We ran r2SCAN on the Al–Al complex (AlSi–AlSi) in zincblende SiC (in its lowest form at each charge) (remark: not checked against measurements) and found that its lowest principal value of the elastic dipole (positive if it expands the crystal) (charge -1, Fermi level at the valence band top) is 3.9 eV, its middle principal value of the elastic dipole (positive if it expands the crystal) (charge -1, Fermi level at the valence band top) is 13.3 eV and its highest principal value of the elastic dipole (positive if it expands the crystal) (charge -1, Fermi level at the valence band top) is 13.7 eV.
We ran r²SCAN on HSE06 geometries on the Al–Al complex (AlSi–AlSi) in Si₂N₂O in Cmc2₁ (charge +1, spin 3/2, about C1 symmetry, nucleus: Al with 1 O at 1.68 Å and 3 N at 1.80 to 1.90 Å, part of the defect, 1.86 Å from the atom with the most spin) (remark: the sign means little, as η is near 1) and found that its quadrupole coupling eQVzz/h of ²⁷Al is -9.60 MHz.
We ran r²SCAN ΔSCF on r²SCAN+rVV10 geometries on an F atom (bonded to C, and to Hf of the surface; F-C 1.43 Å, F-surface Hf 2.43 Å) of intact adsorbed hexafluorobutadiene on bare monoclinic HfO2(001) (coverage 0.95 per nm²) (remark: not checked against measurements; the surface is metastable, as it has a lower form; at best metastable, as a reacted form is lower; a bond of the surface opens) and found that its core-level F 1s binding-energy shift (relative to F bonded to C in gaseous C4F6, 1.35 Å from its heavy neighbour) is -0.81 eV, its initial-state part of the F 1s shift (relative to F bonded to C in gaseous C4F6, 1.35 Å from its heavy neighbour) is 1.03 eV and its final-state (screening) part of the F 1s shift (relative to F bonded to C in gaseous C4F6, 1.35 Å from its heavy neighbour) is -1.84 eV.
We ran r²SCAN+rVV10 on a freestanding (001)-oriented tetragonal Hf₀.₅Zr₀.₅O₂ (P42/nmc) thin film with a thickness of 8 cation layers (indexed on a 3.6 × 3.6 × 5.2 Å cell, Hf and Zr in alternate planes, with 2 × (O replaced by 2 F) on each face per 26 Å² cell) (remark: not checked against measurements; it may have no barrier to the lower form; only metastable) and found that its surface stress along the cell's 5.06 Å edge (positive if tensile) is -1.76 N/m, its surface stress perpendicular to the cell's 5.06 Å edge (positive if tensile) is -1.84 N/m and its magnitude of the shear surface stress along the cell's 5.06 Å edge is 0.05 N/m.
When the band of the C-H stretch of CH3 bonded to two Rh (the lower in wavenumber of 2 such; one mode per cell) at the reacting site before the step Me* + H* → CH4 (earlier: CH4 dissociates at a bond to H) on bare rhodium (111) substrate (1.0 nm² cell) is calculated with rev-vdW-DF2, the mean length of the stretching bonds is 1.159 Å.
When the band of the C-H stretch of CH bonded to two C and Ir (the lower in wavenumber of 2 such; one mode per cell) at the reacting site after the step RuCp2 → Ru(C5H5)* + C5H5* on bare Ir(111) (1.0 nm² cell) is calculated with rev-vdW-DF2 (remark: the product may have lower forms), the mean length of the stretching bonds is 1.099 Å.
We ran PBE0-D3(BJ)/SMD//B3LYP-D4 on the Si–H bond of the cluster SiH(NH₂)₂–H (hydrogen-rich nitride/polysilazane model) oxidized by aqueous H₂O₂ (3 further explicit waters, etchant at 1 mol/L, multistep oxidation) (remark: this method missed its lab check) and found that its Gibbs energy barrier at 25 °C (largest rise from the reactants or any minimum reached first) is 67.6 kJ/mol and its log10 of the Eyring rate per bond in s⁻¹ (25 °C, 1 mol/L of etchant) is 0.9.
When the 12 O atoms (those within 4 Å of the defect) at an O vacancy (charge +2; the missing O was bonded to 3 In; nearest metals In at 2.2 Å, In at 2.4 Å, In at 2.6 Å, In at 3.0 Å and In at 3.4 Å) in In₂O₃ with an amorphous structure is calculated with r2SCAN (remark: not checked against measurements; a learned potential made the glass; without the cell's charged background, about 0.2 eV higher per unit of positive charge), the mean initial-state O 1s binding-energy shift (relative to the same atoms without the defect) is 0.18 eV.